Simulation summary

| compound | space group | system | method | remark | result |
|---|---|---|---|---|---|
| Tb4O4(O2)Cl2 | C2/m | - | HSE06 | - | mass per unit volume 6.44 g/cm³; E_compound − E_competing phases 6 meV/atom |
| SnSeS | Pmn21 | - | r²SCAN | - | ΔEf -0.45 eV atom⁻¹ |
| Mg₃Ni₂ | P3̄m1 | - | r²SCAN | - | incompressibility 70 GPa |
| (011̄2)-oriented scandium molybdate surface | R3̄c | - | r²SCAN | - | specific surface energy 0.36 J m⁻² |
| Cs4Zn3As2S2 | Pccm | - | HSE06+D3 | - | mean atomic volume 27.9 A^3/atom |
| (110)-oriented Cs₄Pr₆OsI₁₃ surface | C2/m | - | r2SCAN+rVV10 | 4f levels left out | VBM depth below vacuum 2.87 eV |
| Mg₃GaV₄P₁₆O₄₈ | P2 | - | r2SCAN+U | - | ΔEf -2.49 eV atom⁻¹ |
| BaThP2 | P63/mmc | - | r²SCAN | - | magnetic moment 0.00 μB per atom |
| arsenopyrite-type RuSbS | - | - | HSE06 | - | theoretical band gap 1.54 eV |
| La₇Gd₉Si₈O₄₀ | P1 | site: La1 | r2SCAN+U ΔSCF | - | Stokes shift of Ce(III) luminescence 0.59 eV |
| Ni9Si | P-1 | - | r2SCAN, from the Fermi surface | - | average Drude plasma frequency 4.68 eV |
| CuZn₂GaTe₄ | I4̄ | - | r²SCAN | - | incompressibility 52 GPa |
| CsGdZnSe₃ | Cmcm | neutral zinc-site vacancy | r2SCAN+rVV10 | - | ΔM_tot per vacancy 0.00 Bohr magnetons |
| Li₇Ta₁₁N₁₆ | P2/c | - | r²SCAN | - | mass per unit volume 11.30 g/cm³; E_compound − E_competing phases 28 meV/atom; cohesive energy Ec 6.43 eV atom⁻¹; density of states at the Fermi energy 0.15 per eV per atom |
| Ca₈Au₃Si₁₂ | P2 | - | r²SCAN | - | magnetic moment 0.00 μB per atom |
| ordered InAs₀.₂₅P₀.₇₅ | Amm2 | hydrogen interstitial defect | the study of a defect (r2SCAN+rVV10, against HSE06's band edges) | - | energy of formation of the defect with the Fermi energy at the gap centre, in the growth limit that favours it 1.52 eV |
| Cs₃Ga₁₃As₁₀ | Pm3̄ | - | r2SCAN+rVV10 | - | mass per unit volume 5.43 g/cm³; E_compound − E_competing phases 45 meV/atom; cohesive energy Ec 3.19 eV atom⁻¹ |
| Nb₁₆CuGe₄C₈Se₈ | R3m | - | r²SCAN | - | mean atomic volume 16.3 A^3/atom |
| (0001)-oriented Li₂MgZr₂N₄ surface | R3̄m | - | r²SCAN | - | VBM depth below vacuum 2.37 eV |
| (101̄1)-oriented LiMnSe₂ surface | P3̄m1 | - | r²SCAN | - | E_vac − EF 4.81 eV |
| (010)-oriented fergusonite yttrium niobate surface | - | - | r²SCAN | - | VBM depth below vacuum 7.77 eV |
| NdBi15SbOSe10 | Pm | (001) surface | r²SCAN | on the Se side of (001), O next to Nd, H to O | H₂O dissociated-state energy with the fragments next to each other (r2SCAN meta-GGA) -0.81 eV |
| NaCu2O4 | I41/a | - | r2SCAN+U+rVV10 | - | ΔEf -0.70 eV atom⁻¹ |
| (101̄)-oriented ordered PtGe₀.₅Si₀.₅ surface | P2₁/m | - | PBEsol | - | E_vac − EF 4.98 eV |